orthorhombic BaCuGdSe3 (space group Cmcm) | PBE | largest atomic magnetic moment 6.88 μ_B | net magnetization 0.00 T | E(lowest non-FM order) − E(FM) -4 meV per magnetic atom
CuAu-I-type MnPd | PBE | volumetric mass density 9.17 g/cc | ΔE vs. competing phases -33 meV atom⁻¹ | E_coh 4.10 eV per atom | DOS(E_F) 0.17 per eV per atom
NiBrCl (space group Pmn21) | r2SCAN | volumetric mass density 4.63 g/cc | ΔE vs. competing phases 91 meV atom⁻¹ | E_coh 3.23 eV per atom
hexagonal B2Ti2Zn (space group P-6m2) | PBE | shear modulus of elasticity 44 GPa | E-modulus 120 GPa